Relaxed structures from a DFT study of an In vacancy near the interface of Al2O3 on In-terminated InP(001)

They can include metastable forms and reference structures, such as a clean host or a free molecule. Learned potentials proposed many of the starting structures, and made any amorphous part.

A periodic cell (Al58H2In55O98P48, charge +2, net moment 1 μB), relaxed in HSE06:
261
Lattice="11.8136 0 0 0 11.8136 0 0.3338 0.4991 31.6408" pbc="T T T"
In 6.414 5.718 0.005
In 0.506 0.128 0.069
O 7.888 10.835 0.112
In 8.968 3.076 0.16
In 2.737 3.331 0.24
In 11.485 6.317 0.172
In 6.077 0.021 0.449
In 8.922 9.226 0.918
In 2.923 9.082 0.968
P 4.521 4.737 1.57
P 7.422 1.766 1.711
P 10.293 4.648 1.701
P 1.547 1.702 1.818
P 1.361 7.407 1.847
P 7.319 7.472 1.771
P 10.649 10.768 1.87
P 4.545 10.611 2.033
In 5.907 3.259 3.15
In 8.976 0.299 3.207
In 11.826 3.186 3.18
In 3.067 6.067 3.217
In 8.851 6.08 3.256
In 0.054 9.1 3.319
In 2.981 0.313 3.379
In 5.976 8.971 3.363
P 4.551 1.755 4.743
P 1.558 4.605 4.683
P 7.397 4.62 4.748
P 10.374 7.565 4.719
P 7.511 10.551 4.679
P 10.385 1.758 4.754
P 4.435 7.561 4.791
P 1.566 10.541 4.8
In 6.016 0.204 6.159
In 11.857 0.231 6.19
In 3.018 3.168 6.202
In 8.9 3.183 6.227
In 0.091 6.105 6.152
In 5.961 6.104 6.227
In 8.938 9.073 6.189
In 3.017 9.072 6.271
P 1.549 1.682 7.681
P 7.46 1.664 7.703
P 4.492 4.623 7.704
P 10.43 4.647 7.671
P 1.531 7.566 7.706
P 7.457 7.602 7.68
P 10.402 10.545 7.685
P 4.538 10.559 7.684
In 3.033 0.205 9.132
In 5.98 3.147 9.15
In 11.886 3.155 9.143
In 8.967 6.136 9.119
In 11.867 9.062 9.145
In 8.943 0.198 9.17
In 3.017 6.086 9.158
In 5.99 9.071 9.154
P 4.493 1.68 10.643
P 7.509 4.633 10.59
P 4.518 7.559 10.621
P 1.535 10.55 10.614
P 10.442 1.666 10.654
P 1.546 4.615 10.661
P 10.43 7.571 10.667
P 7.468 10.527 10.667
In 6.028 6.079 12.046
In 2.963 8.998 12.014
In 6.002 0.239 12.085
In 2.997 3.122 12.12
In 8.976 3.181 12.073
In 11.923 6.098 12.142
In 8.96 9.052 12.114
In 11.902 11.999 12.138
P 4.558 4.604 13.517
P 4.429 10.499 13.462
P 7.511 1.72 13.563
P 10.447 4.615 13.631
P 7.5 7.507 13.623
P 1.554 7.615 13.636
P 10.416 10.517 13.632
P 1.558 1.65 13.68
In 6.175 9.303 14.755
In 8.962 0.246 15.044
In 5.928 3.093 15.003
In 3.296 6.275 14.96
In 11.853 3.126 15.143
In 9.079 6.129 15.143
In 11.78 8.966 15.142
In 3.018 11.869 15.051
P 1.91 4.549 16.341
P 4.737 1.334 16.433
P 7.538 4.487 16.52
P 7.316 10.72 16.474
P 1.441 10.529 16.632
P 10.444 1.598 16.672
P 10.555 7.419 16.782
In 8.874 9.089 17.517
In 3.13 2.715 17.647
P 2.768 9.18 17.853
In 8.881 2.91 18.168
In 6.883 6.166 18.16
In 0.301 0.4 18.252
In 1.546 5.81 18.388
O 1.6 8.069 18.378
In 6.072 0.314 18.47
O 7.247 8.086 18.547
O 1.48 2.043 18.778
O 2.892 10.115 19.115
O 7.756 1.388 19.158
O 4.373 3.361 19.159
H 9.458 4.071 19.308
O 8.571 10.214 19.333
O 4.295 0.713 19.735
O 3.271 6.032 19.676
O 5.67 10.305 19.813
O 0.716 4.642 19.915
Al 0.831 8.453 19.933
Al 7.114 9.283 19.892
Al 4.537 4.836 20.024
O 6.005 5.837 19.988
O 11.145 9.288 19.976
O 11.49 11.748 20.154
Al 1.09 2.92 20.254
Al 9.98 10.714 20.348
Al 4.018 10.873 20.304
Al 4.347 2.247 20.766
O 11.805 7.099 20.766
Al 7.894 1.45 20.977
O 11.353 2.503 20.971
O 2.238 8.386 21.016
O 6.202 2.238 21.112
O 2.553 2.937 21.238
Al 3.035 6.863 21.228
O 9.459 0.497 21.327
Al 0.384 5.535 21.402
O 7.105 8.232 21.36
O 4.668 4.051 21.598
Al 6.159 6.725 21.577
Al 10.772 8.438 21.616
O 8.475 3.093 21.704
O 9.416 9.666 21.689
Al 11.3 0.838 21.831
O 3.128 10.678 21.904
Al 10.201 3.288 22.122
O 2.055 5.664 22.118
O 4.505 6.923 22.116
O 7.232 11.98 22.134
Al 6.669 3.681 22.158
O 4.235 1.164 22.332
O 10.824 4.949 22.348
O 1.184 0.927 22.538
Al 2.998 4.086 22.613
O 6.858 5.447 22.57
O 9.727 7.427 22.635
O 0.268 9.143 22.626
Al 2.095 9.311 22.569
Al 8.325 8.626 22.729
Al 5.892 1.063 22.855
Al 8.88 11.52 23.017
Al 2.795 12.146 22.979
O 10.772 11.494 23.215
O 10.918 2.308 23.409
O 6.425 2.672 23.584
Al 10.137 6.056 23.659
O 2.799 8.102 23.708
O 1.528 3.751 23.751
O 4.072 4.759 23.894
O 8.428 10.015 23.907
Al 0.98 2.051 23.96
O 7.506 7.728 24.036
Al 11.726 10.279 23.986
O 8.75 1.139 24.137
Al 3.727 6.565 24.057
O 1.756 10.356 24.174
Al 7.114 6.043 24.287
O 8.834 5.218 24.448
O 2.727 1.243 24.526
O 6.085 0.431 24.596
O 11.631 6.38 24.564
Al 7.256 1.739 24.819
Al 1.088 5.124 24.878
O 5.25 6.878 24.862
Al 10.205 1.656 25.103
Al 2.338 8.975 25.198
Al 8.092 8.974 25.332
O 11.993 1.43 25.396
Al 4.969 4.497 25.395
O 6.696 4.756 25.419
O 2.518 5.992 25.376
O 10.939 9.588 25.39
O 6.298 9.582 25.614
O 9.381 7.606 25.745
Al 8.442 4.146 25.908
Al 11.294 7.794 25.872
O 10.148 3.347 25.955
Al 3.62 1.38 26.071
O 4.551 2.931 26.132
Al 5.35 8.182 26.088
Al 6.019 11.254 26.082
O 7.766 2.514 26.246
O 1.183 8.336 26.332
O 3.661 8.765 26.305
O 0.977 4.296 26.444
O 9.661 0.484 26.479
O 4.503 11.812 26.745
O 8.544 9.741 26.91
Al 10.212 10.544 26.892
Al 0.68 0.993 26.996
O 4.433 5.306 26.982
Al 11.346 3.613 27.245
Al 2.558 5.09 27.155
O 11.046 6.558 27.187
Al 9.278 6.663 27.239
O 6.543 7.444 27.225
O 11.999 11.19 27.227
O 2.324 1.438 27.305
O 8.601 5.065 27.44
O 6.875 12.112 27.414
Al 8.372 1.304 27.604
Al 2.545 8.107 27.709
Al 4.753 3.639 27.898
O 11.472 2.014 28.032
O 1.878 6.451 28.088
Al 5.523 6.32 28.241
Al 7.636 8.874 28.271
O 3.014 3.794 28.357
O 10.778 9.437 28.409
O 4.133 7.562 28.452
O 4.828 2.078 28.636
O 6.113 4.624 28.611
Al 12.041 6.155 28.555
O 6.061 9.672 28.617
Al 5.344 12.181 28.558
O 8.526 2.696 28.75
O 8.811 7.49 28.665
O 11.644 4.449 28.815
O 1.96 9.54 28.813
Al 0.369 10.386 28.763
Al 3.01 1.92 28.943
Al 7.839 4.264 28.914
O 9.18 12.144 29.035
O 3.648 11.946 29.334
Al 10.626 1.247 29.425
Al 5.129 8.543 29.541
Al 9.99 8.416 29.68
O 11.446 7.125 29.813
O 8.455 9.56 29.761
O 6.044 7.069 29.92
Al 2.984 10.497 29.947
O 11.763 11.73 29.89
Al 8.023 11.222 30.001
O 6.419 12.03 30.033
O 1.687 2.153 30.136
Al 0.536 3.509 30.183
O 8.07 4.832 30.623
O 10.867 2.515 30.719
O 4.116 9.347 30.678
H 4.227 3.072 30.825
O 1.259 4.745 31.203
O 10.357 8.457 31.429
O 2.083 10.823 31.41

A periodic cell (Al58H2In55O98P48, charge +1), relaxed in HSE06:
261
Lattice="11.8136 0 0 0 11.8136 0 0.3338 0.4991 31.6408" pbc="T T T"
In 0.526 0.131 0.068
In 8.957 3.097 0.14
O 7.901 10.837 0.122
In 11.499 6.317 0.164
In 2.744 3.345 0.253
In 6.093 0.018 0.483
In 2.929 9.076 0.934
In 8.933 9.223 0.926
P 4.541 4.731 1.588
P 7.451 1.767 1.724
P 10.306 4.641 1.698
P 1.572 1.69 1.823
P 1.384 7.4 1.845
P 7.334 7.46 1.778
P 10.674 10.753 1.877
P 4.553 10.583 2.039
In 9.004 0.284 3.23
In 5.935 3.248 3.178
In 11.839 3.169 3.195
In 3.084 6.059 3.241
In 8.87 6.064 3.274
In 0.08 9.084 3.34
In 3.002 0.289 3.404
In 5.992 8.952 3.388
P 1.587 4.573 4.7
P 10.411 7.534 4.742
P 7.541 10.524 4.7
P 4.585 1.724 4.766
P 10.419 1.73 4.783
P 7.433 4.595 4.782
P 4.468 7.53 4.823
P 1.599 10.508 4.835
In 0.076 0.197 6.239
In 6.051 0.17 6.207
In 3.05 3.135 6.239
In 0.13 6.068 6.198
In 8.971 9.038 6.225
In 8.934 3.146 6.278
In 5.992 6.069 6.279
In 3.051 9.031 6.325
P 1.595 1.64 7.722
P 10.478 4.601 7.717
P 7.502 7.56 7.72
P 4.586 10.51 7.732
P 10.444 10.495 7.728
P 7.502 1.617 7.758
P 4.531 4.572 7.753
P 1.592 7.497 7.764
In 3.078 0.155 9.192
In 0.128 3.112 9.209
In 6.01 3.091 9.225
In 9.011 6.087 9.177
In 0.101 8.998 9.195
In 6.04 9.017 9.225
In 8.981 11.947 9.241
In 3.08 6.017 9.263
P 7.555 4.579 10.641
P 4.54 1.605 10.716
P 10.506 1.601 10.704
P 4.609 7.485 10.709
P 10.475 7.519 10.72
P 1.602 10.464 10.654
P 7.515 10.462 10.748
P 1.606 4.527 10.766
In 9.015 3.108 12.119
In 3.062 8.955 12.099
In 6.154 6.034 12.186
In 0.155 6.056 12.209
In 8.996 8.966 12.216
In 0.163 11.918 12.182
In 6.019 11.956 12.201
In 3.053 3.001 12.258
P 7.547 1.662 13.607
P 4.626 4.536 13.588
P 4.544 10.372 13.583
P 10.504 4.524 13.676
P 1.633 7.541 13.687
P 10.462 10.477 13.683
P 1.653 1.417 13.811
P 7.638 7.459 13.791
In 3.352 6.173 15.042
In 11.861 2.932 15.115
In 6.064 3.095 15.106
In 5.981 8.935 15.112
In 11.967 9.049 15.145
In 8.953 11.982 15.106
In 9.094 5.886 15.295
In 3.099 11.557 15.305
P 1.92 4.333 16.229
P 4.835 1.239 16.451
P 7.367 10.601 16.499
P 10.343 1.624 16.714
P 7.431 4.57 16.734
P 4.375 7.758 16.696
P 10.73 7.539 16.845
P 1.335 10.367 17.035
In 3.119 2.545 17.584
In 8.937 9.107 17.748
In 6.265 6.598 17.823
O 11.853 7.15 18.024
In 8.791 2.994 18.233
O 1.611 9.347 18.222
In 11.974 0.446 18.288
In 1.387 5.464 18.276
In 6.127 12.024 18.455
O 7.323 8.145 18.705
O 1.484 1.992 18.814
O 4.357 3.415 19.025
O 7.67 1.454 19.222
H 9.627 3.961 19.391
Al 0.606 8.379 19.415
O 8.449 10.383 19.428
O 3.12 5.958 19.498
O 4.244 0.793 19.757
O 5.903 5.973 19.85
O 10.926 9.226 19.806
O 0.677 4.512 19.948
Al 4.513 4.922 19.85
Al 7.07 9.347 19.996
O 5.642 10.422 20.029
O 11.471 11.68 20.225
Al 1.109 2.82 20.312
Al 9.919 10.735 20.378
Al 4.359 2.4 20.553
O 11.689 7.076 20.684
O 2.043 8.297 20.651
Al 4.286 11.258 20.886
Al 7.849 1.439 21.013
O 11.351 2.444 20.999
Al 2.922 6.844 21.006
O 6.06 2.164 21.224
O 2.629 2.839 21.258
Al 0.301 5.537 21.327
O 9.435 0.529 21.366
O 4.66 4.122 21.44
O 7.025 8.274 21.442
Al 6.079 6.744 21.464
Al 10.729 8.393 21.497
O 8.389 3.087 21.719
O 9.404 9.659 21.696
O 2.861 10.566 21.736
Al 11.285 0.805 21.851
O 2.005 5.659 22.009
O 4.381 6.933 21.964
Al 10.155 3.257 22.099
Al 6.577 3.694 22.16
Al 1.945 9.16 22.238
O 7.236 11.98 22.189
O 10.776 4.923 22.308
O 4.327 0.445 22.43
Al 2.973 4.123 22.529
O 6.779 5.481 22.512
O 1.166 0.898 22.563
O 9.69 7.419 22.597
O 12.005 9.141 22.557
Al 8.313 8.634 22.741
Al 5.884 1.012 22.929
Al 8.863 11.556 23.059
Al 2.64 11.86 23.127
O 10.74 11.517 23.253
O 10.903 2.34 23.42
O 2.69 8.108 23.517
O 6.325 2.685 23.607
Al 10.112 6.046 23.598
O 1.528 3.768 23.688
O 4.077 4.765 23.782
Al 1.002 2.069 23.934
Al 3.697 6.591 23.875
O 8.428 10.036 23.921
Al 11.701 10.267 23.934
O 7.514 7.75 24.075
O 1.74 10.432 24.123
O 8.734 1.209 24.15
Al 7.081 6.07 24.224
O 8.802 5.236 24.408
O 2.752 1.244 24.499
O 11.598 6.381 24.52
O 6.13 0.463 24.669
O 5.206 6.915 24.726
Al 7.243 1.808 24.841
Al 1.08 5.147 24.806
Al 2.318 8.968 25.038
Al 10.214 1.712 25.091
Al 4.933 4.533 25.321
O 2.521 6.019 25.251
Al 8.091 8.993 25.338
O 12.01 1.504 25.394
O 6.661 4.796 25.373
O 10.94 9.609 25.364
O 6.3 9.613 25.615
O 9.387 7.644 25.752
Al 11.282 7.805 25.827
Al 8.427 4.201 25.891
O 10.139 3.4 25.955
Al 5.345 8.188 25.986
Al 3.63 1.393 26.054
O 4.529 2.969 26.091
Al 6.047 11.273 26.131
O 1.187 8.355 26.221
O 3.648 8.781 26.152
O 7.749 2.579 26.268
O 0.986 4.338 26.389
O 9.666 0.533 26.476
O 4.522 11.846 26.77
O 4.414 5.35 26.913
O 8.555 9.789 26.901
Al 10.225 10.581 26.859
Al 0.689 1.034 26.98
Al 2.555 5.129 27.093
O 6.534 7.459 27.147
Al 11.366 3.656 27.217
O 11.053 6.587 27.169
Al 9.283 6.7 27.234
O 11.996 11.232 27.198
O 2.336 1.46 27.294
O 8.584 5.114 27.425
O 6.893 12.15 27.456
Al 8.384 1.354 27.613
Al 2.553 8.165 27.594
Al 4.744 3.681 27.843
O 11.486 2.059 28.019
O 1.889 6.508 28.007
Al 5.516 6.36 28.17
O 3.008 3.841 28.311
O 4.143 7.637 28.348
Al 7.667 8.93 28.266
O 10.799 9.464 28.39
Al 12.068 6.202 28.526
O 4.83 2.134 28.617
O 6.099 4.666 28.555
O 6.095 9.699 28.616
Al 5.358 12.244 28.578
O 8.815 7.53 28.659
O 1.984 9.591 28.735
Al 0.385 10.423 28.729
O 8.519 2.745 28.756
O 11.685 4.492 28.787
Al 3.016 1.967 28.928
Al 7.819 4.307 28.894
O 9.197 12.201 29.05
O 3.664 11.995 29.348
Al 10.656 1.284 29.416
Al 5.127 8.567 29.49
Al 10.013 8.449 29.67
O 8.492 9.61 29.748
O 11.48 7.159 29.798
O 6.007 7.076 29.881
Al 2.994 10.525 29.91
O 11.792 11.764 29.867
Al 8.04 11.266 30.008
O 1.697 2.192 30.122
O 6.429 12.07 30.056
Al 0.55 3.548 30.168
O 8.048 4.861 30.609
O 4.112 9.358 30.634
O 10.879 2.559 30.701
H 4.218 3.128 30.793
O 1.271 4.775 31.202
O 10.36 8.457 31.422
O 2.082 10.816 31.376
In 6.723 6.242 31.625

A periodic cell (Al58H2In55O98P48, charge +1), relaxed in HSE06:
261
Lattice="11.8136 0 0 0 11.8136 0 0.3338 0.4991 31.6408" pbc="T T T"
In 6.414 5.718 0.001
In 0.508 0.129 0.065
O 7.897 10.828 0.099
In 8.973 3.079 0.151
In 2.738 3.333 0.239
In 11.485 6.322 0.162
In 6.093 0.019 0.451
In 8.935 9.23 0.919
In 2.934 9.088 0.972
P 4.538 4.728 1.583
P 7.446 1.76 1.72
P 10.311 4.644 1.701
P 1.565 1.695 1.821
P 1.379 7.402 1.849
P 7.341 7.466 1.778
P 10.667 10.761 1.88
P 4.569 10.604 2.042
In 9.005 0.297 3.232
In 0.04 3.184 3.193
In 5.937 3.256 3.168
In 3.095 6.068 3.236
In 8.879 6.077 3.269
In 0.081 9.096 3.335
In 3.009 0.312 3.391
In 6.006 8.969 3.38
P 1.592 4.594 4.702
P 10.41 7.553 4.737
P 7.547 10.541 4.704
P 4.586 1.745 4.76
P 10.425 1.751 4.778
P 7.437 4.611 4.768
P 4.477 7.553 4.816
P 1.603 10.534 4.817
In 0.091 0.225 6.227
In 6.056 0.198 6.192
In 3.06 3.159 6.233
In 0.134 6.098 6.184
In 8.983 9.062 6.223
In 8.947 3.18 6.262
In 6.013 6.099 6.264
In 3.061 9.07 6.301
P 1.605 1.667 7.722
P 7.509 1.653 7.732
P 4.54 4.613 7.73
P 10.487 4.634 7.71
P 1.584 7.553 7.732
P 7.526 7.581 7.725
P 4.588 10.548 7.719
P 10.46 10.526 7.717
In 3.092 0.191 9.194
In 8.999 0.182 9.204
In 6.035 3.146 9.188
In 0.14 3.151 9.198
In 3.073 6.076 9.203
In 9.051 6.126 9.194
In 0.115 9.045 9.195
In 6.046 9.052 9.193
P 7.563 4.625 10.631
P 10.508 1.642 10.68
P 4.549 1.689 10.687
P 1.612 4.613 10.72
P 4.582 7.539 10.66
P 10.549 7.539 10.749
P 1.615 10.504 10.669
P 7.536 10.499 10.696
In 6.07 0.231 12.106
In 9.044 3.166 12.104
In 6.083 6.065 12.115
In 3.029 8.939 12.106
In 3.079 3.147 12.203
In 9.037 9.021 12.155
In 0.158 11.969 12.171
In 0.263 6.104 12.297
P 4.5 10.491 13.48
P 7.597 1.676 13.569
P 4.641 4.606 13.618
P 1.614 1.639 13.695
P 10.485 4.618 13.662
P 7.579 7.488 13.67
P 10.514 10.463 13.663
P 1.809 7.522 13.853
In 6.3 9.352 14.749
In 6.105 3.108 15.053
In 11.891 3.115 15.146
In 3.076 11.857 15.068
In 9.063 12.037 15.059
In 11.874 8.888 15.177
In 9.065 6.019 15.261
In 3.666 6.221 15.37
P 4.776 1.349 16.423
P 1.927 4.539 16.351
P 7.421 10.72 16.486
P 1.448 10.555 16.62
P 10.429 1.659 16.68
P 7.436 4.575 16.657
P 10.613 7.353 16.81
In 8.835 8.941 17.533
In 3.11 2.686 17.631
In 5.963 6.492 17.667
P 2.746 9.234 17.881
In 0.257 0.41 18.221
In 8.808 2.996 18.175
In 1.385 5.819 18.355
O 1.584 8.109 18.363
O 7.057 8.099 18.405
In 6.055 0.316 18.452
O 1.465 2.017 18.778
O 7.743 1.383 19.14
O 4.331 3.345 19.141
O 2.795 10.169 19.154
O 8.525 10.123 19.323
H 9.597 3.97 19.352
O 4.27 0.725 19.73
O 3.142 6.003 19.651
O 5.845 5.932 19.811
Al 7.019 9.229 19.796
O 5.611 10.306 19.78
O 0.652 4.615 19.909
Al 0.824 8.471 19.922
Al 4.47 4.848 19.959
O 11.111 9.261 19.959
O 11.453 11.712 20.121
Al 1.063 2.906 20.238
Al 9.932 10.675 20.312
Al 3.979 10.893 20.298
Al 4.324 2.264 20.736
O 11.811 7.095 20.751
Al 7.878 1.44 20.951
O 11.339 2.465 20.976
O 2.227 8.395 21.013
O 6.181 2.235 21.092
O 2.52 2.933 21.229
Al 2.992 6.852 21.195
O 9.433 0.471 21.301
O 7.068 8.215 21.295
Al 0.364 5.526 21.387
Al 6.106 6.698 21.425
O 4.639 4.066 21.546
Al 10.753 8.427 21.598
O 8.46 3.076 21.688
O 9.406 9.663 21.689
Al 11.283 0.79 21.78
O 3.113 10.689 21.914
Al 10.186 3.272 22.104
Al 6.66 3.68 22.113
O 2.027 5.662 22.122
O 4.471 6.908 22.081
O 7.209 11.984 22.119
O 4.212 1.192 22.319
O 10.807 4.936 22.33
O 1.155 0.913 22.526
O 6.834 5.456 22.474
Al 2.981 4.082 22.584
O 9.701 7.414 22.607
O 0.249 9.139 22.61
Al 2.081 9.313 22.564
Al 8.282 8.614 22.678
Al 5.872 1.08 22.822
Al 8.858 11.506 22.988
Al 2.779 12.167 22.959
O 10.754 11.494 23.202
O 10.891 2.334 23.425
O 6.415 2.685 23.554
Al 10.117 6.045 23.626
O 1.512 3.742 23.737
O 2.786 8.101 23.698
Al 0.936 2.052 23.934
O 4.06 4.749 23.862
O 8.394 10.006 23.878
Al 3.716 6.559 23.994
O 7.486 7.723 24.01
Al 11.704 10.272 23.969
O 8.733 1.124 24.123
Al 7.086 6.034 24.207
O 1.724 10.336 24.18
O 8.807 5.206 24.403
O 2.705 1.236 24.515
O 11.607 6.372 24.548
O 6.059 0.445 24.577
Al 7.241 1.745 24.785
Al 1.074 5.118 24.849
O 5.225 6.869 24.829
Al 10.184 1.66 25.085
Al 2.317 8.955 25.191
O 2.508 5.979 25.348
Al 8.075 8.966 25.299
O 11.973 1.431 25.386
Al 4.945 4.515 25.372
O 6.673 4.766 25.373
O 10.916 9.582 25.377
O 6.277 9.582 25.598
O 9.359 7.598 25.727
Al 8.413 4.152 25.878
Al 11.272 7.783 25.854
Al 3.607 1.382 26.049
O 10.12 3.349 25.955
Al 5.332 8.172 26.049
O 4.53 2.942 26.116
Al 6.006 11.26 26.058
O 7.741 2.516 26.221
O 1.161 8.324 26.329
O 3.642 8.746 26.302
O 0.956 4.298 26.424
O 9.645 0.484 26.469
O 4.493 11.818 26.733
O 8.526 9.734 26.887
Al 10.194 10.54 26.871
Al 0.669 0.989 26.976
O 4.417 5.313 26.971
Al 2.54 5.089 27.127
Al 11.332 3.607 27.229
O 11.021 6.552 27.176
Al 9.253 6.661 27.221
O 6.507 7.451 27.218
O 11.982 11.188 27.216
O 2.312 1.431 27.29
O 8.564 5.069 27.417
O 6.864 12.107 27.404
Al 8.357 1.308 27.584
Al 2.531 8.099 27.705
Al 4.735 3.641 27.878
O 11.467 2.01 28.022
O 1.86 6.443 28.072
Al 5.496 6.324 28.235
O 2.994 3.791 28.336
Al 7.616 8.877 28.251
O 10.763 9.434 28.396
Al 12.023 6.149 28.537
O 4.106 7.558 28.474
Al 5.336 12.18 28.546
O 4.816 2.079 28.622
O 6.089 4.628 28.607
O 8.791 7.488 28.65
O 6.047 9.678 28.62
O 8.498 2.698 28.73
Al 0.355 10.382 28.749
O 11.634 4.443 28.803
O 1.947 9.537 28.812
Al 2.999 1.915 28.923
Al 7.817 4.267 28.898
O 9.172 12.151 29.026
O 3.64 11.943 29.323
Al 10.626 1.239 29.413
Al 5.119 8.543 29.539
Al 9.973 8.414 29.664
O 8.444 9.56 29.741
O 11.429 7.113 29.802
O 6.037 7.07 29.92
Al 2.975 10.496 29.944
O 11.76 11.723 29.885
Al 8.017 11.222 29.987
O 6.414 12.036 30.031
O 1.685 2.148 30.129
Al 0.536 3.506 30.167
O 8.065 4.828 30.613
O 10.865 2.512 30.707
O 4.111 9.351 30.679
H 4.228 3.102 30.808
O 1.258 4.739 31.194
O 10.357 8.465 31.412
O 2.089 10.827 31.416
